{"formula": "Hf5Ru6Ga", "sg": "Immm", "xc": "r²SCAN", "colour CIELAB (L*)": 75, "colour CIELAB (a*)": 2, "colour CIELAB (b*)": 3, "colour CIELAB (C*)": 3}